First-principles data

| formula | system | method | remark | transition-state Bader charge of the reacting Si atom [e] | transition-state Bader charge of the reacting N atom [e] |
|---|---|---|---|---|---|
| amorphous SiO2 with 4.1 OH per nm² | reaction O-SiH2(NHtBu)* + H2O → O-SiH2(OH)* + tBuNH2 (co-reactant's ligand exchange; following O-H* + SiH2(NHtBu)2 → O-SiH2(NHtBu)* + tBuNH2; the grafted Si is bonded to one O of the surface), 1.45 nm² cell | r2SCAN+rVV10 | one patch of a glass that a learned potential made | 3.04 | -1.46 |